Computed values

CdB2O4 in Cccm; DFT (r2SCAN); atomic volume: 9.4 Å^3/atom